HSE06 on r2SCAN geometries predicts that an In atom (bonded to 6 O at 2.12 to 2.33 Å) in melt-quenched amorphous InGaZnO4 (quench rate 270 K/ps) (defect-free quenched configuration #5) (remark: such values missed their lab check, which had only other elements; a learned potential made the glass) has a ¹¹⁵In nuclear quadrupole coupling constant (C_Q) of -212 MHz.